BaBi3Sb [P-1] | r²SCAN+rVV10 | 5s-projected electron count per Sb site in the occupied bands 1.8 | band center ε_5s − E$_{F}$ of occupied Sb states -8.97 eV | 5p-projected electron count per Sb site in the occupied bands 3.7 | band center ε_5p − E$_{F}$ of occupied Sb states -2.37 eV